Crystal & System & Theory & Remark & Result \\
\hline
reaction Al(Me-amd)(CH3)2* → Al(CH3)2* + Me-amd* on Ru(10-11) & Me-amd: N,N'-dimethylacetamidinate & RPBE//rev-vdW-DF2 & - & activation energy (E$_a$) relative to the adsorbed reactant state 0.37 eV; apparent activation energy relative to the gas-phase reactant -0.05 eV \\
*CH$_3$NCH → *CH$_3$NC + *H over Mo(111) & - & optB88-vdW//rev-vdW-DF2 & the same calculation in rev-vdW-DF2 missed its lab check & activation energy (E$_a$) relative to the adsorbed reactant state 0.37 eV \\